At the DFT-r2SCAN level, YMnFeGe2 in I-4m2 (+1.5% biaxial strain in the (001) plane) shows a density of states N(E) averaged over approximately E_F ± 0.2 eV of 0.553 states/eV per atom, a spin polarization ratio near the Fermi energy of -40.03 % and a largest local magnetic moment (spin contribution) of 3.572 μB.
At the DFT-PBEsol level, Ca3Y in Cmmm shows a density of states N(E) averaged over approximately E_F ± 0.2 eV of 1.763 states/eV per atom and an avg. Fermi velocity v_F of 1.626 10⁵ m/s.